First-principles data

PBE0-D3(BJ)//ωB97X-D3(BJ) predicts that the gas-phase dissociation CuCp(OH2) → CuCp + H2O (remark: not checked against measurements) has a bond dissociation energy (BDE) at 0 K of 0.85 eV.
ωB97M-V//ωB97X-D3(BJ) gives the gas-phase dissociation Hf(vinyl)4 → Hf(vinyl)3 + C2H3 (remark: not checked against measurements) a bond dissociation energy (BDE) at 0 K of 3.74 eV.
B2GP-PLYP-D3(BJ)//ωB97X-D3(BJ) gives the gas-phase dissociation Ru(EtCp)Me(CO) → RuMe(CO) + EtCp (remark: not checked against measurements) a bond dissociation energy (BDE) at 0 K of 4.10 eV.
ωB97M-V//ωB97X-D3(BJ) predicts that the AlHCl + H channel of gas-phase AlH2Cl dissociation (remark: not checked against measurements) has a bond dissociation energy (BDE) at 0 K of 3.61 eV.
ωB97M-V//ωB97X-D3(BJ) predicts that the gas-phase dissociation Ru(CO)4(thf) → Ru(CO)3(thf) + CO (thf: tetrahydrofuran) (remark: not checked against measurements) has a bond dissociation energy (BDE) at 0 K of 1.05 eV.
PBE0-D3(BJ)//ωB97X-D3(BJ) gives the gas-phase dissociation IrO2Cl → IrO2 + Cl (remark: not checked against measurements) a bond dissociation energy (BDE) at 0 K of 3.49 eV.
PBE0-D3(BJ)//ωB97X-D3(BJ) gives the WO + S channel of gas-phase WOS dissociation (remark: not checked against measurements; a ground state's spin is unsure) a bond dissociation energy (BDE) at 0 K of 4.95 eV.
r²SCAN-D4//ωB97X-D3(BJ) gives the gas-phase dissociation GeHFCl → GeHCl + F (remark: not checked against measurements) a bond dissociation energy (BDE) at 0 K of 4.02 eV.